Simulation summary

Within r2SCAN+rVV10, the ligand transfer Cl* + Zn(CH3)2 → CH3* + ZnCl(CH3), which hands CH3 to a top Cu atom (originally bonded to 3 Cl) on (110) CuCl (lateral cell area of 1.60 nm²) (remark: not checked against measurements; the product has a lower form; the whole slab distorted, so it may not be the real surface) is found to have a net reaction energy including product desorption, relative to the separated reactants of 0.86 eV and a reaction energy of the product desorption step of 1.39 eV. The band of the antisymmetric Mo-F stretch of F bonded to Mo and Ru (the higher in wavenumber of 2 such; one mode per cell) at the reacting site after the step MoF6 → MoF5* + F* on bare Ru(0001) surface (lateral cell size 1.0 nm²) was studied in r2SCAN+rVV10 (remark: not checked against measurements; the product may have lower forms), where its I_IR per cell (E ⊥ surface) equals 0.0 km/mol. An O atom (bonded to 3 Ga; 3.69 Å from the defect) at an O vacancy holding two H (charge 0; as two H on metals; the missing O was bonded to 1 In, 1 Ga and 1 Zn; nearest metals Zn at 2.1 Å, Ga at 2.2 Å, In at 2.6 Å, Ga at 2.8 Å and Zn at 3.1 Å) in amorphous 1:4:1 indium-gallium-zinc oxide was studied in HSE06 on r2SCAN geometries (remark: such values missed their lab check; a learned potential made the glass), where its oxygen-17 quadrupolar coupling C_Q equals 4.22 MHz. Mg/W co-substituted HfO2 (monoclinic, P21/c) with cation fractions of 3.12% and 3.12%, respectively (cell and ions relaxed to zero stress, single Hf30MgWO64 SQS cell) was studied in HSE06, where its mean static dielectric constant at fixed strain equals 17.6, its smallest eigenvalue of the static ε_r tensor at zero strain change equals 14.6, its middle principal static relative permittivity at fixed strain equals 18.1 and its largest principal static dielectric constant at fixed strain equals 20.0.